{"formula": "a bilayer of ZrSSe (Se-Zr-S from the bottom) on SnSe2 in AbC BcA stacking", "case": "sites lettered from the bottom, anions in capitals, strained to a common lattice", "xc": "DFT-LDA", "remark": "not checked against measurements", "energy relative to AbC AbC stacking [meV per unit cell]": 28.38, "interlayer spacing between the facing atomic planes [Å]": 2.931, "electrostatic potential step (vacuum above minus below) [mV]": 157.7, "interlayer shear mode of rigid layers [cm-1]": 13.2, "interlayer breathing mode of rigid layers [cm-1]": 33.2}
{"formula": "parallel bilayer of MgCl2 on SnS2 midway between AbC AbC and AbC BcA stacking", "case": "site letters run upward, cations lowercase and anions uppercase, layers constrained to equal in-plane lattice constants", "xc": "optB86b-vdW", "remark": "not checked against measurements", "energy relative to AbC AbC stacking [meV per unit cell]": 12.30, "interlayer spacing between the facing atomic planes [Å]": 3.200, "electrostatic potential step (vacuum above minus below) [mV]": 94.7}
{"formula": "parallel bilayer of GeI2 midway between AbC AbC and AbC BcA stacking", "case": "site letters run upward through the stack, cations lowercase and anions uppercase", "xc": "r²SCAN+rVV10", "remark": "not checked against measurements", "energy relative to AbC AbC stacking [meV per unit cell]": 16.84, "interlayer spacing between the facing atomic planes [Å]": 3.579}
{"formula": "a parallel bilayer of MgI2 in AbC BcA stacking", "case": "sites lettered from the bottom, anions in capitals", "xc": "DFT-LDA", "remark": "not checked against measurements", "energy relative to AbC AbC stacking [meV per unit cell]": 3.77, "interlayer spacing between the facing atomic planes [Å]": 3.404, "interlayer shear mode of rigid layers [cm-1]": 12.8, "interlayer breathing mode of rigid layers [cm-1]": 26.3}
{"formula": "a bilayer of SnSSe (S-Sn-Se from the bottom) on ZrS2 with its upper layer shifted 5/6 of the cell's long diagonal from AbC CaB stacking", "case": "sites lettered from the bottom, anions in capitals, strained to a common lattice, AbC AbC is at 1/3", "xc": "r²SCAN+rVV10", "remark": "not checked against measurements", "energy relative to AbC AbC stacking [meV per unit cell]": 51.55, "interlayer spacing between the facing atomic planes [Å]": 3.404, "electrostatic potential step (vacuum above minus below) [mV]": 358.4}
{"formula": "bilayer of BiTeBr (Te-Bi-Br from the bottom) midway between AbC AbC and AbC BcA stacking", "case": "site letters run upward through the stack, cations lowercase and anions uppercase", "xc": "optB86b-vdW", "remark": "not checked against measurements; sensitive to the choice of valence shells", "energy relative to AbC AbC stacking [meV per unit cell]": 24.80, "interlayer spacing between the facing atomic planes [Å]": 3.234}
{"formula": "parallel CdI2-type ZnBr2-on-PtSe2 bilayer in AbC BcA registry", "case": "site letters run upward, cations lowercase and anions uppercase, layers constrained to equal in-plane lattice constants", "xc": "DFT-LDA", "remark": "not checked against measurements", "energy relative to AbC AbC stacking [meV per unit cell]": -4.05, "interlayer spacing between the facing atomic planes [Å]": 3.036, "electrostatic potential step (vacuum above minus below) [mV]": 196.8, "interlayer shear mode of rigid layers [cm-1]": 15.1, "interlayer breathing mode of rigid layers [cm-1]": 28.5}
{"formula": "parallel bilayer of CdI2-type ZnI2 in AbC CaB stacking", "case": "site letters run upward through the stack, cations lowercase and anions uppercase", "xc": "HSE06-D3(BJ) on r²SCAN+rVV10 geometries", "remark": "not checked against measurements; sensitive to the layer spacing, which this method didn't relax", "energy relative to AbC AbC stacking [meV per unit cell]": 99.83}